HSE06 gives Mg2EuAs2 in P-3m1, no. 164 ((0001) biaxial strain, ε = -1.5%) a maximum spin magnetic moment on a single atom of 6.966 μB, an elastic strain energy of 4.405 meV atom⁻¹ and a ⟨σ$_∥$⟩ (tension positive) of -1.956 GPa.
WC gives PuCl$_3$ in P6$_3$/m a maximum spin magnetic moment on a single atom of 4.862 μB.
r2SCAN gives CsErS$_2$ in R-3m a maximum spin magnetic moment on a single atom of 2.911 μB.
r2SCAN+rVV10 gives Fr2MoCuI6 in Fm-3m (at 1 GPa) (remark: not the ground state) a maximum spin magnetic moment on a single atom of 2.540 μB.
HSE06 gives InFeB2O6 in R-3 (+1% uniaxial strain along [11-20]) (remark: not the ground state) a maximum spin magnetic moment on a single atom of 4.246 μB, an elastic strain energy of 0.836 meV atom⁻¹ and a longitudinal stress in uniaxial tension (+) or compression (−) of 2.767 GPa.
TPSSh predicts that Rb$_4$RuO$_4$ in C2/m has a maximum spin magnetic moment on a single atom of 1.295 μB.
PBEsol predicts that NaTbO$_2$ in I4$_1$/amd (under biaxial strain of -1% in the (001) plane) has a maximum spin magnetic moment on a single atom of 5.818 μB, an elastic strain energy of 2.001 meV atom⁻¹ and a ⟨σ$_∥$⟩ (tension positive) of -2.406 GPa.
HSE06 gives NiZrF$_6$ in Fm-3m (under biaxial strain of +1.5% in the (001) plane) a maximum spin magnetic moment on a single atom of 1.824 μB, an elastic strain energy of 4.836 meV atom⁻¹ and a ⟨σ$_∥$⟩ (tension positive) of 3.053 GPa.
HSE06 gives GdScO$_2$ in R-3m (at p = 8 GPa) a maximum spin magnetic moment on a single atom of 6.840 μB.
HSE06 predicts that Mn$_3$Al in Fm-3m (remark: not the ground state; doubtful) has a maximum spin magnetic moment on a single atom of 3.787 μB.
PBEsol+U gives Ni$_2$TaPO$_7$ in Cm (remark: not the ground state) a maximum spin magnetic moment on a single atom of 1.800 μB.
PBEsol predicts that CoPtF6 in R-3 (at 3 GPa) has a maximum spin magnetic moment on a single atom of 2.581 μB.
LDA gives Cd$_2$MnS$_3$ in P6$_3$mc (remark: not the ground state) a maximum spin magnetic moment on a single atom of 4.252 μB.
r2SCAN0 predicts that BaCo$_2$F$_6$ in P-31m has a maximum spin magnetic moment on a single atom of 2.817 μB.
r2SCAN gives NaLi$_2$Fe$_3$O$_6$ in C2/m a maximum spin magnetic moment on a single atom of 4.046 μB.
HSE06 predicts that La$_2$CrMoO$_8$ in C2 (uniaxial strain ∥ [001]: +2%) has a maximum spin magnetic moment on a single atom of 1.664 μB.
HISS gives CuNiGe$_3$O$_8$ in Cm (under biaxial strain of -0.75% in the (100) plane) a maximum spin magnetic moment on a single atom of 1.759 μB, an elastic strain energy of 1.773 meV atom⁻¹ and a ⟨σ$_∥$⟩ (tension positive) of -3.775 GPa.
r2SCAN+rVV10 gives stannite CuMn$_2$InSe$_4$ (-2.25% (001) biaxial strain, out-of-plane dimension fixed) a maximum spin magnetic moment on a single atom of 4.259 μB, an elastic strain energy of 10.02 meV atom⁻¹ and a ⟨σ$_∥$⟩ (tension positive) of -3.067 GPa.
HSE06 predicts that VS in Cm (using the NbS cell parameters) has a maximum spin magnetic moment on a single atom of 2.116 μB.
r2SCAN+rVV10 gives Ni$_2$SnPbO$_6$ in R3 a maximum spin magnetic moment on a single atom of 1.681 μB.
MS-B86bl predicts that Rb2CuBr3Cl in Amm2 (on the lattice of Rb2AgBr3Cl) has a maximum spin magnetic moment on a single atom of 0.489 μB.
HSE06 gives MgFeF$_6$ in R-3 (under biaxial strain of +1.6% in the (0001) plane) a maximum spin magnetic moment on a single atom of 3.578 μB.
HISS predicts that CuAgMnSiTe$_4$ in I-4 (using the CuAgHgSiTe$_4$ cell parameters) has a maximum spin magnetic moment on a single atom of 4.723 μB.
HSE06 gives LaFeF6 in Fm-3m (+1.6% biaxial strain in the (110) plane) a maximum spin magnetic moment on a single atom of 4.295 μB, an elastic strain energy of 3.636 meV atom⁻¹ and a ⟨σ$_∥$⟩ (tension positive) of 1.839 GPa.